Simulation summary

Q: What does RPBE-D3//r2SCAN+rVV10 give for acetylacetone (enol) adsorbed on bare α-quartz SiO2(0001), closed by siloxane bridges (not dissociated, surface concentration 0.70E14 cm-2) (remark: not checked against measurements)?
A: The energy of adsorption, negative when adsorption is favorable is -0.47 eV.

Q: What does r2SCAN give for an O atom (bonded to 1 In, 2 Ga and 1 Zn; 3.26 Å from the defect) at an O vacancy holding one H (charge +1; as H on metal; the missing O was bonded to 1 In, 1 Ga and 1 Zn; nearest metals Ga at 2.0 Å, In at 2.3 Å, Zn at 2.5 Å, Ga at 2.8 Å and Ga at 3.2 Å) in amorphous InGaZnO4 (remark: not checked against measurements; a learned potential made the glass; without the cell's charged background, about 0.2 eV higher per unit of positive charge; with the core hole its sign may differ)?
A: The initial-state O 1s core-level shift (CLS) from the mean O binding energy in the defect-free film is 0.57 eV and the initial-state chemical shift of the O 1s XPS binding energy from the same atom's defect-free value is 0.10 eV.

Task: estimate the HISS result for a vacant Si site near the interface between a pseudomorphic Si<sub>0.75</sub>Ge<sub>0.25</sub> layer and its Si(001) substrate (depth 2.0 Å in Si (interface 1), site coordinated by 4 Si) (remark: one site in one model; a nearby site is lower; a lower state of another sort isn't counted; the same calculation in HSE06 missed its lab check).
Answer: +1/0 CTL relative to the Si<sub>0.75</sub>Ge<sub>0.25</sub> VBM 0.17 eV, 0/-1 CTL relative to the Si<sub>0.75</sub>Ge<sub>0.25</sub> VBM 0.59 eV and -1/-2 CTL relative to the Si<sub>0.75</sub>Ge<sub>0.25</sub> VBM 0.93 eV

Q: What does HSE06 give for a regular Hf-O bond near the interface of amorphous HfO2 on amorphous In2O3 (2.0 Å into the amorphous HfO2 from interface 1, total charge 0, reaction: Hf-O + H2 → Hf-H + H-O) (remark: one path at one site in one model; an end point may not be fully relaxed; the path dips below its end; the products have a lower arrangement; not checked against measurements)?
A: The energy of the reaction-path end point relative to the neutral site and H<sub>2</sub> at infinite separation is 1.28 eV.

Task: estimate the PBEsol ΔSCF on r2SCAN+rVV10 geometries result for a C atom (in CH2O; bonded to 2 H and O, and to N of the surface) of reacted HCHO (turned into CH4NO (with NH2 from the slab, on Si)) on β-Si<sub>3</sub>N<sub>4</sub> (0001) facet functionalized with NH<sub>2</sub> at 6.0/nm² and NH at 6.0/nm² (surface coverage 0.67 nm⁻²) (remark: its lab check passed, but had no case like this; other products may be lower).
Answer: C 1s core ionization energy (relative to the vacuum level of the surface with no adsorbate, calibrated using one experimental peak) 291.30 eV

Q: What does PBEsol give for the band of the twist of NH2 bonded to two Ru (one mode per cell) at the reacting site after the step NH3 → NH2* + H* (NH3 dissociates at a bond to H) on pristine Ru(0001) (simulation cell of 1.0 nm²) (remark: not checked against measurements; the product may have lower forms)?
A: The absolute IR intensity A per cell (E-field perpendicular to the surface) is 0.0 km/mol.

Task: estimate the LAK with a full core hole on r2SCAN geometries result for an O atom (neighbours Ga at 1.91 Å (which has 5 O), In at 2.06 Å (5 O), In at 2.09 Å (5 O)) in amorphous multicomponent oxide with In, Ga and Zn cations in a mole ratio of 2:1:1 (no defects, quench #1, broadening = 1 eV, energy calibrated to expt. ZnO peak) (remark: such values missed their lab check; a learned potential made the glass).
Answer: X-ray absorption onset E<sub>onset</sub> at the O K edge (0.25 Mb criterion) 531.81 eV, normalized first moment of the O K-edge XAS spectrum over 528–548 eV 538.76 eV, oxygen K-edge absorption peak energy (1st of 4 peaks) 534.3 eV, position of the 2nd of 4 oxygen K-edge absorption peaks 537.0 eV, O K-edge photoabsorption peak location (no. 3 of 4) 542.0 eV and energy position of peak 4 of 4 in the O K-edge X-ray absorption near-edge structure 546.4 eV

Task: estimate the LDA result for the 8-formula-unit SrHfO<sub>3</sub> perovskite supercell with 6 Ca substituted for Sr (one quasi-random supercell, stress: none, space group: P21/m, pseudocubic axes: a ≤ b ≤ c) (remark: the same calculation in r2SCAN+rVV10 missed its lab check).
Answer: frequency of the soft mode polarized along a 90 cm^-1, soft-mode wavenumber along b 104 cm^-1, wavenumber of the soft transverse optical phonon polarised along c 190 cm^-1, relative weight of the soft mode in the phonon part of the permittivity (E ∥ a) 0.19, fractional soft-mode contribution to ε<sub>ion</sub> along b 0.14 and soft-mode share of the c-axis lattice permittivity 0.14

Q: What does PBEsol on HSE06 geometries give for interstitial B in 4H-CSi (4H polytype, charge 0, spin 1/2, about Cs symmetry, nucleus: C with 4 Si at 1.84 to 1.91 Å, 2.63 Å from the atom with the most spin, mean of 2 alike) (remark: this charge is never the stable one)?
A: The isotropic ¹³C hyperfine coupling constant is 18.0 MHz, the ¹³C anisotropic hyperfine parameter b (A∥ = a + 2b) is 2.59 MHz and the Voronoi spin population of the atom is 0.028 electrons.

Task: estimate the LDA on PBEsol geometries result for vacancies created by randomly removing Si atoms in NiSi (space group Pnma, orthorhombic) (Si-site fraction 6%, overall site fraction 3.1/100) (remark: a cell changed shape, which a film might not allow).
Answer: electronic density of states at the Fermi energy, N(E<sub>F</sub>) 0.27 states/(eV atom)

Q: What does LAK give for LaRh<sub>3</sub> (space group R-3m, rhombohedral) (at the r2SCAN equilibrium geometry)?
A: The (ρ₀λ)_a, constant mean free path is 11.1 ×10⁻¹⁶ Ω m², the ρ₀λ product along c (constant mean free path approximation) is 13.7 ×10⁻¹⁶ Ω m² and the ρ·λ (constant-MFP model, with ρ taken as 3/Tr σ) is 11.8 ×10⁻¹⁶ Ω m².

Task: estimate the RPBE result for Ta (space group Im-3m) (in uniaxial strain normal to (111), lateral lattice held) (remark: past the first instability in r2SCAN).
Answer: σ<sub>true</sub> at 45% tensile strain 32.9 GPa, σ<sub>true</sub> at 48% tensile strain 32.7 GPa, σ<sub>true</sub> at 51% tensile strain 32.4 GPa and σ<sub>true</sub> at 54% tensile strain 32.0 GPa